Computed values

Formula & Symmetry & Case & Method & Directionally averaged hole effective mass (harmonic mean) [m0] & Maximum local spin moment [Bohr magnetons] \\
\hline
CoFCl & P2$_{1}$/m, monoclinic & freestanding sheet, 2L & mTASK & 6.072 & 2.801 \\